Calculated properties

Task: estimate the HSE06 ΔSCF on r2SCAN+rVV10 geometries result for an In atom (bonded to 3 C, and to O of the surface) of intact adsorbed InMe3 on HfO2(-111) (monoclinic, clean surface) (adsorbed at a surface density of 0.76 × 10¹⁴ per cm²) (remark: not checked against measurements).
Answer: In 3d5/2 binding energy shift relative to In bonded to 3 C in gas-phase trimethylindium -1.40 eV

Q: What does HSE06 ΔSCF on r2SCAN+rVV10 geometries give for an In atom (bonded to 2 C and Cl) of gaseous chlorodimethylindium (InMe2Cl) (one molecule in free space) (remark: its lab check passed, but lacked some of these elements)?
A: The In 3d5/2 binding energy shift relative to In bonded to 3 C in gas-phase trimethylindium is 1.00 eV.

Q: What does PBEsol ΔSCF on r2SCAN+rVV10 geometries give for an In atom (in C2H6In; bonded to 2 C, and to O of the surface) of reacted InMe3 (split into C2H6In (on O) and CH3 (on Si)) on SiO2 (amorphous, dried, strained and exposed Si, free OH: 1.4/nm²) (adsorbed at a surface density of 0.69 × 10¹⁴ per cm²) (remark: not checked against measurements; one small patch, and a learned potential made the glass; the surface is metastable, as it has a lower form; other products may be lower)?
A: The In 3d5/2 binding energy shift relative to In bonded to 3 C in gas-phase trimethylindium is 0.50 eV.

Q: What does PBEsol ΔSCF on r2SCAN+rVV10 geometries give for a surface In atom (bonded to 3 O, and to C of the adsorbate; 0.6 Å below the adsorbate-free surface's top heavy atom) beside reacted InEt3 (split into C4H10In (on O) and C2H5 (on In)) on bare a-InGaZnO4 (adsorbed at a surface density of 0.86 × 10¹⁴ per cm²) (remark: its lab check passed, but had no case like this; one small patch, and a learned potential made the glass; other products may be lower)?
A: The binding energy offset of the indium 3d5/2 photoemission peak from the substrate's own peak is 0.03 eV.